Computed values

r2SCAN+U+rVV10 predicts that MnNbI6 (No. 146) (remark: the magnetic order is undecided) has a largest local moment of 4.60 μ_B, a μ_0M of 0.24 T, a Fermi-level spin polarization magnitude of 100 % and an energy gain of the FM state over the most stable alternative spin configuration of -7 meV per magnetic atom.

As measured, CoBe (Pm-3m) has a density of 6.307 g/cm³ (X-ray density). PBE predicts that B2 CoBe has a density of 6.47 g/cm³, an energy relative to competing phases of -110 meV per atom, a cohesive energy of the solid of 4.67 eV/atom and a density of states at the Fermi energy of 0.91 per eV per atom.

r2SCAN predicts that Rb2Li3In3O7 (No. 157) has a density of 5.39 g/cm³ and a cohesive energy of the solid of 4.01 eV/atom.

r2SCAN+rVV10 gives YScSe3 (R3c) a calculated band gap E_g of 1.85 eV.

PBE gives CuAlI4 (P-42c) a volume of 39.5 Å³/atom.

r2SCAN predicts that NaGeIrO4 (P4122) has a net magnetic moment μ of 0.00 μB per atom.

r2SCANh predicts that Cr2VMoO8 (Cm) has a calculated band gap E_g of 1.33 eV.

r2SCAN predicts that cubic CsSnI3 (No. 221) has a net magnetic moment μ of 0.00 μB per atom.

PBE predicts that TaWSi (No. 62) has a net magnetic moment μ of 0.00 μB per atom.

r2SCAN gives Sr2CrUO6 (No. 14) a net magnetic moment μ of 0.00 μB per atom.

HSE06 predicts that LuCu5S4 (No. 160) has a volume of 16.6 Å³/atom.

r2SCAN gives Ba5Nb2O9(O2) (No. 12) a net magnetic moment μ of 0.00 μB per atom.